With PBEsol with a finer k-mesh on r2SCAN+rVV10 geometries, we obtain for a wurtzite-phase AlN(0001) layer between two platinum (111) contacts held at the same potential (8 cation planes thick, fcc Pt strained to fit the film, single domain, with 1/3 F added for each outermost cation at its top interface, polarized away from the top interface) (remark: not checked against measurements; an interface reacted; an electrode reconstructed in the reference capacitor; includes any change in the interface's reconstruction) an energy change from the stoichiometric interface (relative to F2 at 0 K, uncorrected) of -1.33 eV per F added. With PBEsol with a finer k-mesh on r2SCAN+rVV10 geometries, we obtain for a wurtzite-phase Al0.67Sc0.33N(0001) layer between two platinum (111) contacts held at the same potential (8 cation planes thick, ordered alloy with zigzag chains of the rarer cation, fcc Pt strained to fit the film, single domain, with 1/3 F added for each outermost cation at its top interface, polarized away from the top interface) (remark: not checked against measurements; an interface reacted; includes any change in the interface's reconstruction) an energy change from the stoichiometric interface (relative to F2 at 0 K, uncorrected) of -2.20 eV per F added.